Simulation summary

Formula & Case & Method & Remark & In 1s binding energy shift in the initial-state approximation, relative to the In mean in the pristine film [eV] & In 1s binding energy shift without final-state effects, relative to the same atom in the absence of the defect [eV] \\
\hline
am-InGaZnO4 & In atom (bonded to 5 O; 2.33 Å from the defect) at an O vacancy (charge +2; the missing O was bonded to 2 In, 1 Ga and 1 Zn; nearest metals In at 2.3 Å, In at 2.3 Å, Zn at 2.5 Å, Ga at 2.9 Å and Ga at 3.2 Å) & r2SCAN & not checked against measurements; a learned potential made the glass; without the cell's charged background, about 0.2 eV higher per unit of positive charge; with the core hole its sign may differ & 0.43 & 0.16 \\